With PW91, we obtain for tr3-CaSi₂ a DOS within ~0.2 eV of E_F of 0.229 states/eV per atom and a Fermi-surface average of v_F of 4.024 10⁵ m/s.